At the HSE06@PBE level, a (001)-oriented film of KHgSe (thickness: approx. 7 Å, indexing: ordered cell) shows an ionisation energy of 3.62 eV.
At the r2SCAN level, Mg₂Zn₃S₂Te₃ (11-20) [R3m] (slab thickness = 4.2 Å) shows an ionisation energy of 6.02 eV.
At the r2SCAN level, the (100) surface of Bi2O2S [Pnnm] (3.8 Å film) shows an ionisation energy of 5.15 eV.
According to PBEsol, a 2D form of SnTeS₄ has an ionisation energy of 5.94 eV.
At the PBEsol level, a sheet of ZrSn4S10 shows an ionisation energy of 6.57 eV.
According to r2SCAN+D3(BJ)-ATM, GaAl₂BN₄ (100) [I-4] (slab thickness = 10.6 Å) (remark: doubtful: a missing or small moment may come from starting with too little spin, or none) has an ionisation energy of 6.01 eV.
At the r2SCAN level, NaAcPb₂S₄ (100) [I4/mmm] (slab thickness = 11.8 Å) shows an ionisation energy of 4.54 eV.
According to HSE06, InGaPAs (010) [Pmm2] (slab thickness = 10.2 Å) has an ionisation energy of 5.27 eV.
At the TASK level, MgAgP (110) [F-43m] (slab thickness = 6.4 Å) shows an ionisation energy of 4.03 eV.
At the r2SCAN level, the (111) surface of Ra2Sn [Fm-3m] (9.8 Å film) shows an ionisation energy of 2.12 eV.
At the r2SCAN+D3(BJ)-ATM level, CaIr₂O₆ (10-11) [P-31m] (slab thickness = 6.6 Å) (remark: doubtful: the cells may be in different spin or electronic states, so their differences needn't come from the stated change) shows an ionisation energy of 5.52 eV.
According to PBEsol+U, neutral vanadium on the phosphorus site in a sheet of VPO₅ (simulation box of 28 atoms) has an ionisation energy of 7.68 eV.
According to SCAN, Ca₂H₃Br (11-20) [P-3m1] (slab thickness = 11.6 Å) has an ionisation energy of 3.63 eV.
According to HSE12, LaBiO₄ (001) [C2/c] (slab thickness = 10.3 Å) has an ionisation energy of 6.99 eV.
At the LAK level, AlBN₂ (100) [P-4m2] (slab thickness = 9.8 Å) shows an ionisation energy of 5.76 eV.
According to r2SCAN+rVV10, the (11-20) surface of SrNiH6 [R-3m] (9.3 Å film) has an ionisation energy of 5.88 eV.